DFT results

## As1 In2 Sb1 (Pmc21, orthorhombic), (110) face, d_slab = 7.7 Å
DFT-HSE06 results
ionization potential: 5.11 eV

## yttrium indium selenide (YInSe3) (R3c, rhombohedral), (11-20) face, d_slab = 10.6 Å
DFT-HSE06 results
ionization potential: 6.57 eV

## thallium cadmium antimonide (TlCdSb), thin film exposing the (010) face, around 10 angstroms thick, outermost thallium swapped out for sodium
DFT-r2SCAN results
ionization potential: 4.20 eV

## Ag1 B1 S2, thin film exposing the (001) face, thickness t ≈ 9 Å (ordered-cell indices), Se substitution at the outermost S sites
DFT-r2SCAN results
ionization potential: 6.14 eV

## Ga2 S1 Se1 (R3m, rhombohedral), isolated sheet, 2-layer
HSE06@PBE results
remark: doubtful
ionization potential: 5.89 eV

## Ge1 Sc2 Te4 (I-4m2, tetragonal), (100) face, d_slab = 8.7 Å
DFT-PBEsol results
ionization potential: 4.68 eV

## rubidium lithium zinc oxide (RbLiZnO2) (I-4m2, tetragonal), (100) face, d_slab = 3.5 Å
DFT-HSE06 results
ionization potential: 4.93 eV

## AlGeTe3 (P-31m), sheet, 1 layer
r2SCAN+D3(BJ) results
ionization potential: 5.51 eV

## magnesium zinc sulfide (MgZnS2) (I-42d, tetragonal), (110) face, d_slab = 3.9 Å
r2SCAN+D4 results
ionization potential: 6.58 eV

## Al3 Ga1 N2 P2 (P3m1, trigonal), (11-20) face, d_slab = 7.0 Å
DFT-r2SCAN results
ionization potential: 5.52 eV

## barium hafnium oxide (Ba2HfO4) (I4/mmm, tetragonal), (001) face, d_slab = 6.7 Å
HSE06@PBE results
ionization potential: 4.82 eV

## S5 Se5 Sn4 Ti1, isolated sheet
DFT-PBEsol results
remark: doubtful: it relaxed to a cell whose proportions differ from the given one's by over 8%
ionization potential: 5.81 eV